| formula | system | functional | shortest bond from adsorbate Al to surface Ru [Å] | shortest bond from adsorbate Al to surface Al [Å] | shortest bond from adsorbate H to surface Al [Å] | Al-C bond length within the adsorbate [Å] | C-H bond length within the adsorbate [Å] | Al-H bond length within the adsorbate [Å] |
|---|---|---|---|---|---|---|---|---|
| AlH(CH3) adsorbed on Al-terminated RuAl(100) precovered with 1.9 PF3 per nm² | 1.07 nm² cell | rev-vdW-DF2 | 2.48 | 2.58 | 1.75 | 1.96 | 1.10 | 1.78 |